P at a vacancy trap on the Mo sublattice of MoN (molybdenum mononitride) [Pnma, No. 62] (P coordinated by 3 N) was studied in r2SCAN meta-GGA, where its shortest P-N distance equals 1.74 Å and its distance of P from the nearest ideal Mo site (a vacated one) equals 0.53 Å.